DFT results

| Formula | Symmetry | System | Functional | Remark | Calculated E_g at 0% strain in shear [eV] | Calculated E_g at 1.4% strain in shear [eV] | Calculated E_g at 3.5% strain in shear [eV] | Calculated E_g at 7% strain in shear [eV] | Calculated E_g at 10.5% strain in shear [eV] | Calculated E_g at 14% strain in shear [eV] |
|---|---|---|---|---|---|---|---|---|---|---|
| AlN | P63mc | hexagonal wurtzite, shear plane (0001), shear direction [1-100], cell otherwise free to deform | DFT-r2SCAN | on a k-mesh that may miss the band edges | 4.93 | 4.92 | 4.88 | 4.75 | 4.60 | 4.44 |